Compound & Symmetry & Theory & Remark & net magnetic moment μ [μ_B/atom] \\
\hline
CaRuSi & P4/nmm & r2SCAN+rVV10 & - & 0.00 \\
Pd$_{2}$Pt$_{3}$Ga & Cm & r²SCAN & - & 0.00 \\
NiZr$_{2}$S$_{4}$ & P$\bar{3}$m1 & r²SCAN & - & 0.00 \\
TiNiPt2 & I4/mmm & r²SCAN & - & 0.00 \\
PbICl & P-3m1 & r2SCAN+rVV10 & - & 0.00 \\
Y$_{3}$GaPI & P3m1 & r²SCAN & the magnetic order is undecided & 0.05 \\
Sc$_{2}$BBr$_{2}$ & R$\bar{3}$m & rev-vdW-DF2 & - & 0.00 \\
YNiIn & P$\bar{6}$2m & BEEF-vdW & - & 0.00 \\
barium orthoarsenate & R$\bar{3}$m & r²SCAN & - & 0.00 \\
PrNiAs$_{2}$ & Cmme & r²SCAN & 4f moments left out & 0.00 \\
KNaThP$_{2}$ & P$\bar{3}$m1 & r2SCAN+rVV10 & - & 0.00 \\
B1 yttrium monosulfide & - & GGA-PBE & - & 0.00 \\
layered perovskite RbLaNb$_{2}$O$_{7}$ & Imma & r²SCAN & - & 0.00 \\
Sr$_{2}$Pt & Pnma & r²SCAN & - & 0.00 \\
LaCuSi & P6$_{3}$/mmc & r²SCAN & - & 0.00 \\
Ni$_{2}$In$_{3}$ & P$\bar{3}$m1 & r²SCAN & - & 0.00 \\